Simulation summary

| crystal | symmetry | system | method | remark | result |
|---|---|---|---|---|---|
| diffusion of the N vacancy along the Σ7 (321)[-111] symmetric tilt grain boundary in rock-salt TiN | - | - | RPBE | not checked against measurements | migration barrier E_m, [-111] direction 2.22 eV; migration barrier E_m, [1-45] direction 2.22 eV; minimum migration barrier over directions, relative to the bulk value -1.11 eV; migration barrier in the easiest direction minus the bulk's, plus the segregation energy -1.40 eV |
| Cu | Fm-3m | vacancy-mediated migration of Cd, on Cu's site, paired with a vacancy of Cu | optB86b-vdW on r²SCAN geometries | not checked against measurements | migration barrier in all three dimensions 0.74 eV; highest saddle-point energy for solute jumps, relative to the most stable solute–vacancy pair 0.39 eV; vacancy–solute binding energy, positive for attraction 0.24 eV |